Computed values

formula; space group; theory; resistivity times mean free path, ρλ (along c) [10⁻¹⁶ Ω m²]
Y2Sc2O; P4/mmm; r2SCAN; 11.41